Simulation summary

monoclinic GaBiO3 (Pm) by r2SCAN meta-GGA => atomic volume 13.0 Å³ per atom
monoclinic SnBaP2S6 (P2_1) by r2SCAN+rVV10 => atomic volume 24.5 Å³ per atom